First-principles data

| compound | symmetry | theory | result |
|---|---|---|---|
| monoclinic C21H16N2O | Cc, No. 9 | HSE06 | calculated electronic band gap 2.2 eV |
| rhombohedral Pt2IrCoLa6 | R3, No. 146 | r2SCAN | CIE L* 77; CIE a* -2; CIELAB b* 11; CIELAB chroma C* 11 |
| rhombohedral Ga3Ni4Zr | R-3m, No. 166 | r2SCAN | Ni–Ga nearest-neighbor distance 2.33 Å; Zr–Ni nearest-neighbor distance 2.75 Å |
| Zr4Ge3Si | Pm | r2SCAN | bulk modulus B0 136 GPa |